{"formula": "PbHg₃Te₄", "sg": "P4̄3m, No. 215", "xc": "r²SCAN", "remark": "without LO-TO splitting", "ω_max(Γ) [1/cm]": 118}
{"formula": "BS", "sg": "P63/mmc", "xc": "RPA@r2SCAN", "ΔE relative to R3̄m [meV/atom]": 1439}
{"formula": "HfFe₆Ge₆", "sg": "P6/mmm, No. 191", "case": "-2.4% biaxial strain parallel to (101̄0), zero out-of-plane strain", "xc": "PBEsol", "average nearest-neighbor distance [Å]": 2.425, "shortest Ge–X distance (X in the first shell) [Å]": 2.391, "maximum distance from Ge to its first-shell neighbors [Å]": 2.653}
{"formula": "C52H32N6", "sg": "P-1", "case": "at 1 GPa", "xc": "DD-RSH-CAM", "calculated smallest direct gap [eV]": 3.440}